Nb6GaGe (Pm-3) was studied in MACE-MPA-0 (machine-learned potential), where its volume equals 17.2 Å³ per atom.
Within MEAM (force field), the (110) face of TiCo (Pm-3m) (8.3 Å thick) is found to have a surface energy of 2.69 J/m².
Within PET-OMAD-S (machine-learned potential), the neutral Cu vacancy in SnCuPF (P4/mmm) (32-atom cell, μi = μi(pure element)) is found to have a formation energy of -0.21 eV.
An isolated sheet of ordered W₀.₅Mo₀.₅Te₂ (Cm) (1-layer) was studied in DFT (r2SCAN) (remark: doubtful: it includes the strain energy of another functional's geometry), where its formation energy equals -0.17 eV per atom.
Within PET-OMat-S (machine-learned potential), the neutral Si vacancy (next to 6 Ni and 2 Si) in ordered NiGe₀.₂₅Si₀.₇₅ (Pm) (32-atom cell, μi = μi(pure element)) is found to have a formation energy of 1.69 eV.
Within DFT (PBEsol), the (11-20) face of ordered Mg₀.₇₅Zn₀.₂₅O (R-3m) (7.5 Å thick) is found to have a mean distance to the nearest neighbour of 2.035 Å, a distance between the film's outermost nuclei of 5.926 Å and a shortest distance between two atoms of 1.981 Å.
The (0001) face of InGaO₃ (R-3) (4.7 Å thick) was studied in DFT (PBEsol), where its electron affinity equals 4.02 eV.
The (010) face of PtPd₅Si₃ (Amm2) (5.6 Å thick) was studied in DFT (PBEsol), where its work function equals 4.79 eV.
The (11-20) face of ScAl₂P₃ (P-6m2) (3.6 Å thick) was studied in DFT (PBE), where its ionization potential equals 5.11 eV.
Within DFT (PBEsol), In2AlAsSb2 (P3m1) is found to have a lattice constant a of 4.410 Å, a lattice constant c of 10.87 Å, a density of 5.216 g/cm³, a mean distance to the nearest neighbour of 2.679 Å and a shortest distance between two atoms of 2.622 Å.
Within DFT (PBEsol), the (010) surface of MnP-type PtGe (Pnma) (5.6 Å film) is found to have a mean distance to the nearest neighbour of 2.459 Å, a distance between the film's outermost nuclei of 3.743 Å and a shortest distance between two atoms of 2.436 Å.
ZrTiSi2 (Pmn21) was studied in DFT (PBE), where its lowest optical phonon at the zone centre (negative if imaginary) equals 155.3 cm⁻¹.
ZnZr2NiIn (Cmmm) was studied in SCAN, where its density of states within about 0.4 eV of the Fermi level equals 0.584 states/eV per atom.
A substitutional Mn impurity at the Cr site in eskolaite (Cr₂O₃) (1/16 substitution) was studied in DFT (PBEsol) (remark: doubtful: the run may have ended in a false, metastable or unconverged electronic or spin state), where its substitution energy equals 1.25 eV.
The neutral In vacancy (site 1 of 6) in In₃As₂Sb (P1) (24-atom cell, μi = μi(pure element)) was studied in DFT (r2SCAN), where its formation energy equals 2.73 eV.
Within PET-MAD-S 1.6 (machine-learned potential), the (10-10) surface of ZrN (P63/mmc) (8.2 Å film) is found to have a surface energy of 1.78 J/m².